Formula	Symmetry	Method	Isotropic Eliashberg T_c (r2SCAN) [K]
Sc2Co3Ge5	Cmc21, #36	isotropic Eliashberg theory in r2SCAN	0.5
Sr3Au4Ge4	Immm, #71	isotropic Eliashberg theory in r2SCAN	1.8
GaTi3N2	P63/mmc	isotropic Eliashberg theory in r2SCAN	5.4